Simulation summary

a-SiO$_2$ slab with 4.1 surface OH per nm², reaction O-H* + Ru(EtCp)2 → O-Ru(EtCp)* + EtCpH (Ru(EtCp)2 = bis(ethylcyclopentadienyl)ruthenium) at a full inhibitor layer of dichlorodimethylsilane (bound by SiMe2Cl2 + H* → SiC2H6Cl* + HCl; 2.8 per nm²), 1.45 nm² cell, gas at 10 Pa
functional: transition-state theory on r2SCAN+rVV10
remark: not checked against measurements; one patch of a glass that a learned potential made; the slab has a lower form; with estimated vibrations
decadic logarithm of the rate constant for release of the gaseous product from the surface in s⁻¹ at 250 °C: 10.6
lg of the reactive collision probability at the surface at 250 °C: -24.5